Computed values

Calculations on 4H-metallic silver(0001) surface (12.1 Å film) with PBE yield an electronic DOS in a window of about ±0.2 eV centered on the Fermi energy of 0.288 states/eV per atom.
With PBEsol, we obtain for orthorhombic Ti-Cu-Al compound Ti2CuAl(110) surface (space group Pmmm) (6.9 Å film) an electronic DOS in a window of about ±0.2 eV centered on the Fermi energy of 1.130 states/eV per atom.
With rSCAN, we obtain for the (100) surface of WMoSi4 (space group Cmmm) (9.0 Å film) an electronic DOS in a window of about ±0.2 eV centered on the Fermi energy of 0.421 states/eV per atom.
Calculations on NaBi (space group P4/mmm) with AM05 yield an electronic DOS in a window of about ±0.2 eV centered on the Fermi energy of 0.372 states/eV per atom and an average Fermi velocity of 10.46 10⁵ m/s.